DD-RSH-CAM run on luzonite Ga3AlAs4, substitutional lithium on the aluminum site (Li_Al), ordered alloy finished: nearest-neighbour Li–As distance, charge state -1 = 2.40 Å, distance of the Li atom from the lattice site, charge -1 = 0.02 Å, nearest-neighbour Li–As distance, charge state -2 = 2.40 Å, distance of the Li atom from the lattice site, charge -2 = 0.01 Å